CsCl-type CsAu in Pm-3m | DFT (r2SCAN) | electrons per atom (filled shells, Cs 5p): 6.0 | band centre from the valence band top (filled shells, Cs 5p): -8.68 eV | electrons per atom (filled shells, Au 5d): 9.9 | band centre from the valence band top (filled shells, Au 5d): -2.25 eV
Ca3Cu2O4Br2 in I4/mmm | r2SCAN+U+rVV10 | electrons per atom (filled shells, Cu 3d): 9.2 | band centre from the valence band top (filled shells, Cu 3d): -3.88 eV | electrons per atom (filled shells, O 2p): 5.3 | band centre from the valence band top (filled shells, O 2p): -2.71 eV | electrons per atom (filled shells, Br 4p): 5.7 | band centre from the valence band top (filled shells, Br 4p): -2.32 eV
K3Sr2PuO6 in C2/m | r2SCAN+U | electrons per atom (filled shells, K 3p): 6.0 | band centre from the valence band top (filled shells, K 3p): -12.95 eV | electrons per atom (filled shells, Pu 6d): 1.6 | band centre from the valence band top (filled shells, Pu 6d): -2.59 eV | electrons per atom (filled shells, Pu 5f): 4.6 | band centre from the valence band top (filled shells, Pu 5f): -1.48 eV
MgAg3Sn in Cmcm | DFT (r2SCAN) | electrons per atom (filled shells, Ag 4d): 9.9 | band centre from the Fermi level (filled shells, Ag 4d): -5.23 eV | electrons per atom (filled shells, Sn 5s): 1.7 | band centre from the Fermi level (filled shells, Sn 5s): -7.63 eV | electrons per atom (filled shells, Sn 5p): 3.6 | band centre from the Fermi level (filled shells, Sn 5p): -3.23 eV
AuSnTe4 in P2/m | r2SCAN+rVV10 | electrons per atom (filled shells, Au 5d): 9.6 | band centre from the Fermi level (filled shells, Au 5d): -4.89 eV | electrons per atom (filled shells, Sn 5s): 1.6 | band centre from the Fermi level (filled shells, Sn 5s): -7.05 eV | electrons per atom (filled shells, Sn 5p): 2.2 | electrons per atom (filled shells, Te 5s): 1.9
Ti5PtSb3 in P63/mcm | DFT (r2SCAN) | electrons per atom (filled shells, Ti 3d): 3.1 | band centre from the Fermi level (filled shells, Ti 3d): -1.73 eV | electrons per atom (filled shells, Pt 5d): 8.9 | band centre from the Fermi level (filled shells, Pt 5d): -3.96 eV | electrons per atom (filled shells, Sb 5s): 1.5 | band centre from the Fermi level (filled shells, Sb 5s): -10.40 eV
Pr3Mn4Sn4 in Immm, #71 | DFT (r2SCAN) | electrons per atom (filled shells, Pr 5d): 2.3 | band centre from the Fermi level (filled shells, Pr 5d): -2.13 eV | electrons per atom (filled shells, Mn 3d): 5.5 | band centre from the Fermi level (filled shells, Mn 3d): -3.36 eV | electrons per atom (filled shells, Sn 5s): 1.4 | band centre from the Fermi level (filled shells, Sn 5s): -7.86 eV
Ti12In3Bi in Pmmm | DFT (r2SCAN) | electrons per atom (filled shells, Bi 6s): 1.6 | band centre from the Fermi level (filled shells, Bi 6s): -12.11 eV | electrons per atom (filled shells, Bi 6p): 3.8 | band centre from the Fermi level (filled shells, Bi 6p): -3.90 eV
Y5Mn2Bi in I4/mcm | DFT (r2SCAN) | electrons per atom (filled shells, Bi 6p): 3.8 | band centre from the Fermi level (filled shells, Bi 6p): -2.85 eV
RaAu2(SO4)4 in C2/m, #12 | DFT (r2SCAN) | electrons per atom (filled shells, Au 5d): 8.9 | band centre from the valence band top (filled shells, Au 5d): -3.41 eV | electrons per atom (filled shells, S 3p): 1.2 | band centre from the valence band top (filled shells, S 3p): -6.16 eV | electrons per atom (filled shells, O 2p): 4.8 | band centre from the valence band top (filled shells, O 2p): -3.08 eV
Pd4Bi in Imma, #74 | DFT (r2SCAN) | electrons per atom (filled shells, Pd 4d): 9.4 | band centre from the Fermi level (filled shells, Pd 4d): -2.59 eV | electrons per atom (filled shells, Bi 6s): 1.7 | band centre from the Fermi level (filled shells, Bi 6s): -11.28 eV | electrons per atom (filled shells, Bi 6p): 2.9 | band centre from the Fermi level (filled shells, Bi 6p): -4.45 eV
ScRh3Ga2 in P-3m1, #164 | DFT (r2SCAN) | electrons per atom (filled shells, Sc 3d): 1.8 | band centre from the Fermi level (filled shells, Sc 3d): -3.39 eV | electrons per atom (filled shells, Rh 4d): 8.4 | band centre from the Fermi level (filled shells, Rh 4d): -3.18 eV | electrons per atom (filled shells, Ga 4s): 1.1 | band centre from the Fermi level (filled shells, Ga 4s): -7.86 eV
Ag3Au4Ge in I4/mmm, #139 | DFT (r2SCAN) | electrons per atom (filled shells, Ag 4d): 9.9 | band centre from the Fermi level (filled shells, Ag 4d): -4.72 eV | electrons per atom (filled shells, Au 5d): 9.7 | band centre from the Fermi level (filled shells, Au 5d): -4.48 eV | electrons per atom (filled shells, Ge 4s): 1.8 | band centre from the Fermi level (filled shells, Ge 4s): -8.20 eV
Ti3Ni2Pd2As4 in Pm | DFT (r2SCAN) | electrons per atom (filled shells, Ti 3d): 2.9 | band centre from the Fermi level (filled shells, Ti 3d): -2.28 eV | electrons per atom (filled shells, Ni 3d): 8.9 | band centre from the Fermi level (filled shells, Ni 3d): -2.32 eV | electrons per atom (filled shells, Pd 4d): 9.2 | band centre from the Fermi level (filled shells, Pd 4d): -3.79 eV
Nb2Co6B in Fm-3m, #225 | DFT (r2SCAN) | electrons per atom (filled shells, Nb 4d): 4.2 | band centre from the Fermi level (filled shells, Nb 4d): -3.34 eV | electrons per atom (filled shells, Co 3d): 7.9 | band centre from the Fermi level (filled shells, Co 3d): -2.32 eV | electrons per atom (filled shells, B 2p): 2.8 | band centre from the Fermi level (filled shells, B 2p): -5.00 eV
Ba2MgGa4Ge3 in P-4m2, #115 | DFT (r2SCAN) | electrons per atom (filled shells, Ge 4s): 1.4 | band centre from the Fermi level (filled shells, Ge 4s): -8.70 eV | electrons per atom (filled shells, Ge 4p): 3.0 | band centre from the Fermi level (filled shells, Ge 4p): -3.43 eV